Within r2SCAN+rVV10 with HSE06 band edges, a praseodymium vacancy in Rb3Pr3P4S16 in P-1, No. 2 (lattice site 2i, frac. coords [0.25, 0.47, 1.0]) (remark: further charges may be stable; 4f levels left out) is found to have an ε(3+/1+) − E_v of 0.26 eV, an E_c − ε(3+/1+) of 3.01 eV, an ε(1+/1-) − E_v of 1.05 eV, an E_c − ε(1+/1-) of 2.22 eV, an ε(1-/2-) − E_v of 1.78 eV and an E_c − ε(1-/2-) of 1.49 eV.
Within DD-RSH-CAM, an oxygen vacancy in CaPt3O6 in Cmmm, No. 65 (lattice site 8p, (x, y, z) = (0.21, 0.37, 0)) is found to have an ε(0/1-) − E_v of 0.34 eV and an E_c − ε(0/1-) of 0.88 eV.
Within HSE06, an oxygen vacancy in Y2Mo3O12 (yttrium molybdate) in Pba2, No. 32 (remark: further charges may be stable) is found to have an ε(2+/1+) − E_v of 2.78 eV, an E_c − ε(2+/1+) of 2.25 eV, an ε(1+/0) − E_v of 4.23 eV and an E_c − ε(1+/0) of 0.81 eV.
Within r2SCAN with HSE06 band edges, a sulfur self-interstitial in vysotskite (palladium sulfide) in P42/m, No. 84 is found to have an ε(2+/1+) − E_v of 0.79 eV, an E_c − ε(2+/1+) of 0.06 eV, an ε(1+/0) − E_v of 0.83 eV and an E_c − ε(1+/0) of 0.02 eV.
Within r2SCAN+rVV10 with HSE06 band edges, oxygen incorporated on the antimony sublattice in wurtzite gallium antimonide (remark: further charges may be stable) is found to have an ε(1+/1-) − E_v of 0.13 eV and an E_c − ε(1+/1-) of 0.61 eV.
Gadolinium incorporated on the palladium sublattice in Pd3P2S8 (palladium thiophosphate) in P-3m1, No. 164 was studied in DD-RSH-CAM (remark: further charges may be stable; 4f levels left out), where its ε(1+/0) − E_v equals 2.51 eV and its E_c − ε(1+/0) equals 0.75 eV.
Within r2SCAN with HSE06 band edges, a lead self-interstitial in PbUO4 (lead uranate) in Pbcm, No. 57 (remark: further charges may be stable) is found to have an ε(4+/2+) − E_v of 0.72 eV and an E_c − ε(4+/2+) of 2.42 eV.
Praseodymium incorporated on the copper sublattice in CuMgVO4 in Cmcm, No. 63 was studied in r2SCAN with HSE06 band edges (remark: further charges may be stable; 4f levels left out), where its ε(2+/1+) − E_v equals 1.24 eV, its E_c − ε(2+/1+) equals 1.40 eV, its ε(1+/0) − E_v equals 1.83 eV and its E_c − ε(1+/0) equals 0.81 eV.
Antisite tellurium on the mercury sublattice in ordered Hg0.5Cd0.5Te in P3m1, No. 156 was studied in DD-RSH-CAM (remark: further charges may be stable), where its ε(2+/1+) − E_v equals 0.17 eV, its E_c − ε(2+/1+) equals 0.70 eV, its ε(1+/0) − E_v equals 0.34 eV and its E_c − ε(1+/0) equals 0.53 eV.
Within HSE06, nitrogen incorporated on the tellurium sublattice in La2Ag2O2TeSe in P4mm, No. 99 is found to have an ε(1+/1-) − E_v of 0.63 eV and an E_c − ε(1+/1-) of 1.42 eV.
Within HSE06, chlorine incorporated on the sulfur sublattice in ottemannite tin sesquisulfide (on the 4c site with fractional coordinates (0.28, 0.25, 0.71)) (remark: further charges may be stable) is found to have an ε(1+/1-) − E_v of 1.00 eV and an E_c − ε(1+/1-) of 0.33 eV.
S on F's site in SrAgSF in P4/nmm was studied in HSE06 (remark: The perfect crystal gains by a distortion that a defect or a carrier set off in another calculation, so it is probably unstable at 0 K, and these numbers are for the undistorted form), where its ε(1+/1-) − E_v equals 0.94 eV and its E_c − ε(1+/1-) equals 1.37 eV.
Fluorine incorporated on the sulfur sublattice in rock-salt strontium sulfide in Fm-3m, No. 225 was studied in DD-RSH-CAM, where its ε(1+/0) − E_v equals 4.22 eV and its E_c − ε(1+/0) equals 0.05 eV.
Ca vacancy in diopside (CaMgSi2O6) in C2/c was studied in HSE06, where its ε(1-/2-) − E_v equals 1.53 eV and its E_c − ε(1-/2-) equals 5.48 eV.
A single vacancy in diamond (carbon) was studied in HSE06, where its ε(2+/1+) − E_v equals 0.28 eV, its E_c − ε(2+/1+) equals 5.02 eV, its ε(1+/0) − E_v equals 0.75 eV, its E_c − ε(1+/0) equals 4.55 eV, its ε(0/1-) − E_v equals 2.24 eV and its E_c − ε(0/1-) equals 3.06 eV.
A vanadium vacancy in brannerite-type zinc metavanadate was studied in HSE06 (remark: further charges may be stable), where its ε(1+/0) − E_v equals 1.34 eV, its E_c − ε(1+/0) equals 2.47 eV, its ε(0/1-) − E_v equals 1.62 eV, its E_c − ε(0/1-) equals 2.20 eV, its ε(1-/5-) − E_v equals 2.60 eV and its E_c − ε(1-/5-) equals 1.22 eV.